{"compound": "Ca₂ZnO₃", "space_group": "Immm, No. 71", "system": "neutral Ca_Zn defect, 30-atom simulation cell", "method": "GW (G0W0 from r2SCAN)", "calculated widest gap near the Fermi level [eV]": 5.020, "calculated gap between filled and empty levels [eV]": 5.020}
{"compound": "rock-salt ThC", "space_group": "Fm-3m", "system": "(001) surface, 13.2 Å film", "method": "DFT (PBEsol)", "work function [eV]": 2.9}
{"compound": "chalcopyrite cadmium germanium arsenide", "space_group": "I4̄2d, No. 122", "method": "r2SCAN meta-GGA", "onset of strong absorption (10 per μm) [eV]": 1.501, "reflectance at 589 nm [%]": 41.60, "refractive index at 589 nm": 3.773, "extinction coefficient at 589 nm": 1.750, "refractive index at 193 nm": 1.354, "extinction coefficient at 193 nm": 2.298, "experiment": "refractive index = 3.4 (crystalline, long-wavelength limit)"}
{"compound": "Y₆In₂N(111) surface", "space_group": "Fm3̄m, No. 225", "system": "22.1-Å-thick slab", "method": "DFT (PBEsol)", "density of states within about 0.2 eV of the Fermi level [states/eV per atom]": 0.849}
{"compound": "K₂NaCoN₆O₁₂", "space_group": "Fm3̄, No. 202", "system": "neutral Hᵢ defect, 44-atom simulation cell, with respect to the elemental phases", "method": "optB88-vdW", "remark": "doubtful: it includes the strain energy of another functional's geometry", "formation energy [eV]": 0.7}
{"compound": "Hf₆TiN₇", "space_group": "R3̄, No. 148", "system": "neutral Hᵢ defect, 28-atom simulation cell, with respect to the elemental phases", "method": "mBEEF", "remark": "doubtful: it includes the strain energy of another functional's geometry", "formation energy [eV]": 1.6}
{"compound": "Ti3CuZn2", "space_group": "P4/mmm", "system": "(110) surface, 3.9 Å film", "method": "HSE03", "calculated band gap [eV]": 0.0}
{"compound": "trizinc diantimonide (Zn₃Sb₂)", "space_group": "P1̄, No. 2", "system": "(100) facet, 4.2-Å-thick slab", "method": "r2SCAN meta-GGA", "surface energy [J/m2]": 0.3}
{"compound": "anatase (titanium dioxide)", "system": "Se_O defect, 1 of 20 replaced", "method": "GW (G0W0 from r2SCAN)", "calculated widest gap near the Fermi level [eV]": 2.600, "calculated gap between filled and empty levels [eV]": 2.600, "experiment": "undoped TiO2 (anatase, I41/amd): band gap = 3.2 eV"}
{"compound": "TaMo₂N₃(101̄0) surface", "space_group": "P3̄1m, No. 162", "system": "12.9-Å-thick slab", "method": "HSE06 hybrid DFT", "density of states within about 0.2 eV of the Fermi level [states/eV per atom]": 0.337}
{"compound": "Fe2CoPt2Ni", "space_group": "P4mm", "system": "(110) surface, 5.6 Å film", "method": "PBEsol+DMFT", "largest lasting moment of a d shell in the paramagnet [μB]": 2.921, "largest instantaneous moment of a d shell [μB]": 3.040}
{"compound": "LaRhPdGa₂", "space_group": "P4/nmm, No. 129", "system": "neutral V_Rh defect, 30-atom simulation cell", "method": "DFT (PBEsol)", "density of states within about 0.4 eV of the Fermi level [states/eV per atom]": 0.573}
{"compound": "AgCu₃", "space_group": "R3̄m, No. 166", "method": "DFT (PBEsol)", "lowest optical phonon at the zone centre (negative if imaginary) [cm⁻¹]": 37.92}
{"compound": "Hf₂TaS₃Se₃", "space_group": "P3m1, No. 156", "system": "neutral S_Hf defect (site 1 of 2), 36-atom simulation cell, with respect to the elemental phases", "method": "PET-OMat-S (machine-learned potential)", "remark": "doubtful: it includes the strain energy of another functional's geometry", "formation energy [eV]": 5.7}
{"compound": "Co₂Pd₂Ni₅(100) surface", "space_group": "C2/m, No. 12", "system": "10.2-Å-thick slab", "method": "DFT (PBEsol)", "mean distance to the nearest neighbour [Å]": 2.416, "distance between the film's outermost nuclei [Å]": 9.465, "shortest distance between two atoms [Å]": 2.334}
{"compound": "Mn4Co8SiGe3", "space_group": "Pm-3m", "method": "DFT (PBEsol)", "volume [Å³/atom]": 11}
{"compound": "BaIrRhB2", "space_group": "I-4m2", "system": "neutral H interstitial, 25-atom cell", "method": "r2SCAN-L", "density of states within about 0.4 eV of the Fermi level [states/eV per atom]": 0.287}
{"compound": "Rb3KCu2P2", "space_group": "Pm", "method": "r2SCAN meta-GGA", "lattice constant a [Å]": 6.207, "lattice constant b [Å]": 5.916, "lattice constant c [Å]": 6.516}
{"compound": "CaZnGa₃(100) surface", "space_group": "I4̄m2, No. 119", "system": "6.2-Å-thick slab", "method": "HSE12", "calculated band gap [eV]": 0.0}
{"compound": "SrMg5In2", "space_group": "Immm", "method": "HSEsol", "density of states within about 0.2 eV of the Fermi level [states/eV per atom]": 0.340}
{"compound": "InAl2NP2", "space_group": "I-4m2", "system": "(100) surface, 9.4 Å film", "method": "DFT-LDA", "remark": "doubtful: it includes the strain energy of another functional's geometry", "surface energy [J/m2]": 0.8}
{"compound": "AlNbO4", "space_group": "P2/c", "system": "(001) surface, 12.2 Å film", "method": "HSE03", "ionization potential [eV]": 7.6}
{"compound": "MgZnSe₂(010) surface", "space_group": "Pna2₁, No. 33", "system": "8.2-Å-thick slab", "method": "HSE06 hybrid DFT", "calculated smallest direct gap [eV]": 3.480}
{"compound": "CoO₈Cl₂", "space_group": "R3̄, No. 148", "system": "freestanding sheet, 1L", "method": "r2SCAN meta-GGA", "largest spin moment on one atom [μB]": 2.710}